PBEsol gives tetragonal BaAgSeF (P4/nmm, #129) a lowest ω_opt(Γ) (< 0 if imaginary) of 54.53 cm^-1.
r2SCAN gives trigonal Mg2Pd3Sb (P-3m1, #164) ((0001)-plane biaxial strain: +2.4%, cell clamped out of plane) a lowest ω_opt(Γ) (< 0 if imaginary) of 56.14 cm^-1.